1. oxygen interstitial close to the SiO2/Si3N4 interface, 5.5 Å into the amorphous SiO2 from interface 1, bonded to 2 Si at charge 0, bonded to 2 Si at charge -2: HISS (remark: one site in one model; the defect moves or rebonds away from this site; not converged with the cell's size; its depth differs with its charge; the same calculation in HSE06 missed its lab check) thermodynamic transition level ε(0/-2) relative to the valence band maximum of amorphous Si3N4 2.18 eV